First-principles data

Calculations on AgGaSn (space group Cm) with r²SCAN yield an interband part of Im ε(ω) at a photon energy of 0.5 eV of 126, an interband part of Im ε(ω) at a photon energy of 0.75 eV of 102, an interband part of Im ε(ω) at a photon energy of 1 eV of 66, an interband part of Im ε(ω) at a photon energy of 1.25 eV of 50, an interband part of Im ε(ω) at a photon energy of 1.5 eV of 40 and an interband part of Im ε(ω) at a photon energy of 2 eV of 25.